| Compound | Space group | Case | Method | Result |
|---|---|---|---|---|
| Ba2OsN4 (barium osmium nitride) | #11 | temperature: 300 | Boltzmann equation in PET-OMAD, on a structure that the potential relaxed and DFT didn't | largest eigenvalue of the κl tensor at 300 K (MLIP + BTE) 0.76 W/(m K); lowest principal lattice thermal conductivity (LTC) at 300 K from a phonon BTE calculation with a machine learning potential (MLP) 0.61 W/(m K); max-to-min anisotropy ratio of the phonon thermal conductivity at 300 K from BTE calculations with a machine-learned force field 1.23; Tr(κL)/3 of the isotope-pure crystal at 300 K from the phonon Boltzmann equation with an ML interatomic potential 0.71 W/(m K); 4ph share of the total scattering rate of heat-carrying phonons at 300 K (phonon BTE with an ML potential) 20 %; cutoff MFP giving half of the total lattice thermal conductivity at 300 K by the BTE with a machine-learned force field 4.1 nm |
| sulvanite Cu3NbTe4 | - | temperature: 300 | PET-OMAD | largest eigenvalue of the κl tensor at 300 K (MLIP + BTE) 4.58 W/(m K); lowest principal lattice thermal conductivity (LTC) at 300 K from a phonon BTE calculation with a machine learning potential (MLP) 4.58 W/(m K); max-to-min anisotropy ratio of the phonon thermal conductivity at 300 K from BTE calculations with a machine-learned force field 1.00; Tr(κL)/3 of the isotope-pure crystal at 300 K from the phonon Boltzmann equation with an ML interatomic potential 4.65 W/(m K); phonon ⟨Γ/ω⟩ at 300 K (MLIP, BTE) 1.5 %; cutoff MFP giving half of the total lattice thermal conductivity at 300 K by the BTE with a machine-learned force field 78.6 nm |
| Cu3NbSe3S | R3m | temperature: 300 | PET-OMAD | largest eigenvalue of the κl tensor at 300 K (MLIP + BTE) 5.63 W/(m K); lowest principal lattice thermal conductivity (LTC) at 300 K from a phonon BTE calculation with a machine learning potential (MLP) 5.19 W/(m K); max-to-min anisotropy ratio of the phonon thermal conductivity at 300 K from BTE calculations with a machine-learned force field 1.08; Tr(κL)/3 of the isotope-pure crystal at 300 K from the phonon Boltzmann equation with an ML interatomic potential 5.44 W/(m K); phonon ⟨Γ/ω⟩ at 300 K (MLIP, BTE) 1.9 %; cutoff MFP giving half of the total lattice thermal conductivity at 300 K by the BTE with a machine-learned force field 66.4 nm |
| HfO2 (hafnium oxide) | #62 | temperature: 300 | PET-OMAD | largest eigenvalue of the κl tensor at 300 K (MLIP + BTE) 16.86 W/(m K); lowest principal lattice thermal conductivity (LTC) at 300 K from a phonon BTE calculation with a machine learning potential (MLP) 10.1 W/(m K); max-to-min anisotropy ratio of the phonon thermal conductivity at 300 K from BTE calculations with a machine-learned force field 1.67; Tr(κL)/3 of the isotope-pure crystal at 300 K from the phonon Boltzmann equation with an ML interatomic potential 13.97 W/(m K); phonon ⟨Γ/ω⟩ at 300 K (MLIP, BTE) 1.7 %; cutoff MFP giving half of the total lattice thermal conductivity at 300 K by the BTE with a machine-learned force field 44.7 nm |